With r²SCAN, we obtain for an O atom (bonded to 4 In at 2.13 to 2.29 Å) (the higher in coupling of 2 such) in amorphous multicomponent oxide with In, Ga and Zn cations in a mole ratio of 4:1:1 (pristine structure from quench run 4) (remark: such values missed their lab check; a learned potential made the glass) a NQCC C_Q for ¹⁷O of 1.17 MHz and an EFG asymmetry parameter η of 0.66. With ωB97M-V//r2SCAN+rVV10, we obtain for the reaction O-H* + Ru(dmpd)2 → O-Ru(dmpd)* + Hdmpd (Ru(dmpd)2 = bis(2,4-dimethylpentadienyl)ruthenium) at a full inhibitor layer of bis(dimethylamino)dimethylsilane (bound by SiMe2(NMe2)2 + H* → SiC4H12N* + C2H7N; 2.1 per nm²) on OH-terminated amorphous SiO$_{2}$ (4.1 OH nm⁻²) (simulation cell cross-section 1.45 nm²) (remark: not checked against measurements; one patch of a glass that a learned potential made; the separated products may be too high; the slab has a lower form) a reaction energy between isolated reactants and isolated products of 1.46 eV. Calculations on gaseous Sb(vinyl)2⁻ (singlet, anion of: divinylantimony) with ωB97X-D3(BJ) yield a Sb–C distance (center to ligand) of 2.126 Å and a ∠C–Sb–C of 92 °. With r²SCAN, we obtain for antipolar orthorhombic (Pbca) Hf0.5Zr0.5O2 with Ca on 6.25% of the cation sites and Nb on 12.5% of the cation sites (stress-free, one quasi-random Hf13Zr13Nb4Ca2O64 cell) (remark: not checked against measurements) a shortest pseudocubic lattice parameter of 5.021 Å, a b$_{pc}$ (a$_{pc}$ ≤ b$_{pc}$ ≤ c$_{pc}$) of 5.086 Å and a longest pseudocubic lattice constant of 5.250 Å. Calculations on Si-terminated C54-TiSi$_{2}$(111) with one Ti atom 1.8 Å below the surface replaced by F (cell edges a₀ < b₀ < c₀, F sits off the site in the optimized structure) with rev-vdW-DF2 (remark: the clean surface is partly reconstructed; metastable, as the impurity lies lower away from the site) yield a z(F) − z(top atoms of clean surface) of 0.03 Å, a shift of F from its lattice site of 2.40 Å, a shortest F–Si distance of 1.76 Å, a Bader charge on F of -0.89 e and a Δr$_{max}$ (host atoms) of 1.02 Å. With r2SCAN-D4//ωB97X-D3(BJ), we obtain for gas-phase negative ion formation via e⁻ + Si$_{3}$Cl$_{8}$ → SiCl$_{3}$SiCl$_{2}$SiCl$_{2}$⁻ + Cl (parent molecule: octachlorotrisilane) (remark: not checked against measurements) a reaction threshold energy from thermochemistry at 0 K of 1.41 eV. With r²SCAN, we obtain for a Zn atom (bonded to 4 O; 3.70 Å from the defect) at an O vacancy (charge +2; the missing O was bonded to 4 Zn; nearest metals Zn at 2.1 Å, Zn at 2.4 Å, Zn at 2.5 Å, Zn at 2.9 Å and Ga at 3.0 Å) in amorphous ternary oxide containing gallium and zinc in a mole ratio of 1 to 2 (remark: such values missed their lab check; a learned potential made the glass; includes a lasting rearrangement of the glass) a ⁶⁷Zn C_Q of 8.5 MHz and an EFG asymmetry parameter η of 0.28. With harmonic transition-state theory on r2SCAN+rVV10//rev-vdW-DF2, we obtain for the dissociation of adsorbed SiHF$_{2}$ into adsorbed SiHF and F on Rh(111) (remark: the same calculation in rev-vdW-DF2 missed its lab check on barriers; the slab's lower magnetic state isn't used) a log10 k$_{fwd}$ (s⁻¹) at 200 °C of -0.2, a log10 k$_{fwd}$ (s⁻¹) at 300 °C of 2.1, a log10 k$_{fwd}$ (s⁻¹) at 400 °C of 3.7 and a 300 °C reverse rate constant per site at unit coverages, log10(k/s⁻¹) of 9.4. Calculations on the reaction NiO(Me-amd)* → Ni(Me-amd)* + O* on Ni(111) (Me-amd: N,N'-dimethylacetamidinate) with harmonic transition-state theory on optB88-vdW//rev-vdW-DF2 (remark: the same calculation in rev-vdW-DF2 missed its lab check on barriers) yield a log10 k$_{fwd}$ (s⁻¹) at 200 °C of 9.3, a log10 k$_{fwd}$ (s⁻¹) at 300 °C of 9.9, a log10 k$_{fwd}$ (s⁻¹) at 400 °C of 10.4 and a 300 °C reverse rate constant per site at unit coverages, log10(k/s⁻¹) of 11.8. Calculations on the reaction CoCp2 → Co(C5H5)* + C5H5* (CoCp2 = bis(cyclopentadienyl)cobalt) on pristine Co(0001) (simulation cell cross-section 0.84 nm²) with RPBE//r2SCAN+rVV10 (remark: r2SCAN+rVV10 missed its lab check on barriers; crowded by its periodic images; from a constrained structure, not a true saddle; the adsorbed molecule has a nearly broken bond) yield an energy barrier with respect to the adsorbed state of 0.30 eV. With RPBE at r2SCAN's lattice, we obtain for an interstitial H atom adjacent to substitutional Au in diamond cubic Si (Fd$\bar{3}$m, No. 227) (charge -2, C3v symmetry, local vibrational mode: the only one, mainly a stretch of Au-H) a harmonic vibrational frequency (64-site supercell, single k-point) of 1795 1/cm. With r2SCAN+rVV10, we obtain for one Mn atom on free-standing pristine monolayer 1T-PtSe2 (remark: not checked against measurements; may not be converged; a trap on the path costs more to leave; assumes that the spin changes freely) a penetration barrier through the sheet from the landing site of 1.04 eV. Calculations on S on Se's site in free-standing monolayer InSe with HSE (remark: a lower bound, as the guest's own compounds aren't counted; not checked against measurements) yield a defect formation energy in the neutral charge state, In-rich limit, α-S reference of -1.29 eV and a defect formation energy in the neutral charge state, Se-rich limit, α-S reference of 0.00 eV. Calculations on the bcc-W(110)/hcp-Ti(0001)/bcc-W(110) trilayer with 7 atomic layers of Ti (bottom layer first, 15, 14 and 15 surface cells matched in that order, strain at most 1.3%, close-packed rows parallel) with r²SCAN (remark: an idealized interface) yield an interlayer distance between the lower W and Ti of 2.29 Å and a shortest W–Ti bond length between the bottom W and the Ti film of 2.67 Å. With binary-encounter-Bethe (BEB) theory on Hartree-Fock orbitals with an ωB97M-V threshold, we obtain for gaseous Y(OMe)2 (name: dimethoxoyttrium) (remark: not checked against measurements; Hartree-Fock's electronic state may differ from DFT's) a total electron impact ionisation cross-section at 50 eV of 13.0 Å², a total electron impact ionisation cross-section at 70 eV of 13.6 Å², a total electron impact ionisation cross-section at 100 eV of 13.3 Å², a total electron impact ionisation cross-section at 200 eV of 10.6 Å², a total electron impact ionisation cross-section at 500 eV of 6.34 Å² and a total electron impact ionisation cross-section at 1000 eV of 3.87 Å². With harmonic transition-state theory on rev-vdW-DF2, we obtain for the reaction Hdmap* → dmap* + H* on Al-terminated θ-CuAl2(001) (Hdmap: 1-dimethylamino-2-propanol, dmap: 1-dimethylamino-2-propoxide) (remark: this method missed its lab check on barriers) a log10 k$_{fwd}$ (s⁻¹) at 200 °C of 12.0, a log10 k$_{fwd}$ (s⁻¹) at 300 °C of 12.1, a log10 k$_{fwd}$ (s⁻¹) at 400 °C of 12.3, a 300 °C reverse rate constant per site at unit coverages, log10(k/s⁻¹) of -0.1 and a base-10 logarithm of the reactive sticking coefficient at 300 °C of 0.0. Calculations on an interstitial Cu atom in alpha-Al$_{2}$O$_{3}$ (most stable geometry for each charge state) with DD-r2SCAN (remark: not checked against measurements) yield a relaxation volume for q = +3, E$_{F}$ at the VBM of 13.6 Å3 and an Ω$_{rel}$ for q = +3 with E$_{F}$ at the conduction-band minimum of 37.7 Å3. With DLPNO-CCSD(T)/CBS//B3LYP-D4 plus ωB97M-V/SMD solvation, we obtain for acid hydrolysis of the Si–N bond in the silicon nitride cluster model Si(NH$_{2}$)(OH)$_{2}$-NH$_{2}$ by H$_{3}$O⁺ in aqueous solution (3 extra explicit H2O, [etchant] = 1 M, associative pathway) (remark: this method missed its lab check; ωB97M-V's Si-N barriers are far below those from measured etch rates) an overall free-energy barrier ΔG‡ (25 °C, largest climb from the reactants or any earlier minimum) of 32.9 kJ mol⁻¹ and a per-bond log10 TST rate (rate in s⁻¹) for 1 M etchant at T = 25 °C of 7.0. Calculations on an O atom (neighbours Ga at 1.82 Å (which has 4 O), In at 2.11 Å (6 O), In at 2.14 Å (6 O); 3.88 Å from the defect) at an O vacancy (charge 0; the missing O was bonded to 1 In and 2 Ga; nearest metals Ga at 1.6 Å, Ga at 1.8 Å, In at 2.2 Å, Ga at 3.2 Å and Ga at 3.5 Å) in amorphous ternary oxide containing indium and gallium in a mole ratio of 1 to 2 with HSE06 ΔSCF on r2SCAN geometries (remark: not checked against measurements; a learned potential made the glass) yield an O 1s chemical shift in binding energy, referenced to the average of all O sites in the defect-free film of -0.23 eV. With r2SCAN+rVV10, we obtain for one Pd atom on free-standing monolayer 1T-PtS2 with one S vacancy in the upper face (where it lands from above) a Bader charge of Pd of 0.14 e, a m$_{Hirshfeld}$(Pd) of 0.00 μ_B, a net magnetic moment (spin) of 0 μ_B and a d$_{min}$(Pd–Pt) of 2.55 Å. With r2SCAN+rVV10 with HSE06 band edges, we obtain for an interstitial Cl atom in ordered GeSe$_{0.75}$S$_{0.25}$ (P$\bar{1}$, No. 2) (alloy with ordered site occupancies, growth conditions best suited to forming the defect, μ_Cl − μ_Cl(elemental) = -1.44 eV) (remark: a lower state may be missing; not converged with the cell's size; not checked against measurements) a formation energy at the VBM for charge state +1 of 0.93 eV, a formation energy at the VBM for charge state 0 of 1.67 eV, a formation energy at the VBM for charge state -1 of 2.12 eV and a ΔH$_{f}$ (E$_{F}$ = E$_{VBM}$ + E$_{g}$/2) of 1.39 eV. With DFT-LDA, we obtain for polar orthorhombic (Pca21) ZrO$_{2}$ with Mg on 3.12% of the cation sites and compensating vacancies on 1.56% of the O sites ((001) film with ε$_{xx}$ = ε$_{yy}$ = -3% in the film plane, one Zr$_{31}$MgO$_{63}$ SQS supercell, all polar units switched together via the tetragonal phase) (remark: not checked against measurements) a switching barrier E$_{b}$ of 26.2 meV per formula unit, an energy offset of the reversed-polarization state from the starting state, without dopant migration of 10.7 meV per formula unit and a P$_{s}$ = ΔP/2 along the c axis of 59.1 μC cm⁻². With HSE, we obtain for Mn on Mo's site beside a vacancy of Te in free-standing monolayer 2H-MoTe2 a q$_{max}$ (stable charge states) of 1 e and a most negative thermodynamically stable charge of -1 e. With G0W0 from r2SCAN + r2SCAN relaxation energies, we obtain for an interstitial C atom in zinc-blende Ge$_{0.5}$Si$_{0.5}$ (remark: a lower state may be missing; not converged with the cell's size; not checked against measurements) a charge-state transition level (+/0) referenced to the VBM of 0.46 eV and a charge-state transition level (0/-) referenced to the VBM of 0.97 eV. With r2SCAN-D4//ωB97X-D3(BJ), we obtain for gaseous NH3 (name: ammonia) (remark: this method's mean absolute error is over its lab check's limit) a vertical IE of 10.70 eV. With GGA-PBEsol, we obtain for a single Ru adatom on one layer of pseudomorphic Ni on Cu(100) (remark: the same calculation in r2SCAN+rVV10 missed its lab check on metal adatoms; the adatom is metastable, as it's lower once it enters or rearranges the surface; the added element's arrangement is assumed) an E$_{b}$ of the adatom relative to the free atom (negative = bound) of -6.433 eV. Calculations on the reaction AlH(NiPr$_{2}$)(g) + e⁻ → Al(NiPr$_{2}$)⁺(g) + H(g) + 2e⁻ with r2SCAN-D4//ωB97X-D3(BJ) (remark: not checked against measurements) yield a reaction threshold energy from thermochemistry at 0 K of 9.10 eV. With r2SCAN-D4//ωB97X-D3(BJ), we obtain for the gas-phase DEA pathway of ZrCl$_{4}$(OH$_{2}$) with ZrCl$_{4}$⁻ as the ionic fragment and H$_{2}$O as the neutral fragment (remark: not checked against measurements) a reaction threshold energy from thermochemistry at 0 K of -0.91 eV. With transition-state theory on rev-vdW-DF2//r2SCAN+rVV10, we obtain for the reaction SiH2(NEt2)2 → SiH2(NEt2)* + NEt2* (SiH2(NEt2)2 = bis(diethylamino)silane) at a full inhibitor layer of (dimethylamino)trimethylsilane (bound by SiMe3(NMe2) → SiC5H14N* + ½ H2; 2.0 per nm²) on pristine W(110) (in-plane cell area 1.48 nm², pressure of the gas 10 Pa) (remark: not checked against measurements; from a constrained structure, not a true saddle; other bonds change too; the inhibitors move aside, over an unknown barrier; the top may be a constrained point on the way into the layer; with estimated vibrations) an Arrhenius E$_{a}$ of the reaction from the adsorbed state at 250 °C of 0.65 eV, a log10 of the surface reaction rate constant relative to the adsorbed state, k in s⁻¹, T = 250 °C of 5.4, a log10 of the backward rate constant (s⁻¹) at 250 °C of -1.3 and a log10 of the reaction probability at 250 °C of -9.1. With ωB97M-V/SMD//B3LYP-D4 with no outer waters, we obtain for the neutral complex [MoO$_{2}$(H$_{3}$SiO$_{4}$)$_{2}$(H$_{2}$O)$_{2}$] in water (distorted octahedral, singlet, ligand bound by 2 O, protonated at O ×6; ligand, in any protonation state: silicate) a highest occupied molecular orbital (HOMO) energy of -10.994 eV, an orbital energy of the possibly diffuse LUMO of 0.097 eV, a ΔE$_{solv}$ (continuum model) of -205.8 kJ mol⁻¹ and a molecular dipole moment of 21.54 D. With r2SCAN+rVV10, we obtain for wurtzite GaN, 180° domain wall, (31$\bar{4}$0) wall plane (IDB* model, kink interval 3½ cells, step mechanism: kink motion, biaxial strain (in the plane perpendicular to the polarization axis): +2%) (remark: not checked against measurements; small changes of the gap are unreliable) a calculated bandgap energy (of a single domain, on the supercell's k-mesh) of 2.12 eV, a calculated bandgap energy (with the walls, on the supercell's k-mesh) of 2.09 eV, a VBM energy measured from the VBM of a single domain of 0.04 eV and a conduction-band edge shift relative to a single domain of 0.02 eV. With HSE06-D3(BJ)//r2SCAN+rVV10, we obtain for the reaction Al* + 3 F* + Al(CH3)3(g) → Al vacancy + AlF2(CH3)(g) + AlF(CH3)2(g) at a top Al atom (originally bonded to 5 F) on α-AlF3(01-12) at its fivefold site (1.92 nm² cell) (remark: r2SCAN+rVV10 missed its lab check on which materials etch) an overall reaction energy per removed atom of 4.82 eV.